Simulation summary

## Pt2ZnAl (Fm-3m), (331) surface
DFT (r2SCAN) results
surface energy: 1.31 J/m2